{"formula": "O4 Sr1 W1", "sg": "No. 141", "case": "in the BaWO4 lattice", "xc": "GW (G₀W₀@r²SCAN)", "theoretical Eg^dir [eV]": 7.054}
{"formula": "Bi1 Sb1 Te3", "sg": "No. 12", "xc": "HSE06", "remark": "doubtful: it includes the strain energy of another functional's geometry", "ΔHf [eV per atom]": 0.02}